r2SCAN+U gives monoclinic NiFeHTeO₆ in No. 4 a maximum magnetic moment on an individual atom of 3.97 μB, a saturation magnetization of 0.00 T and an E(lowest non-FM order) − E(FM) of -69 meV per magnetic atom.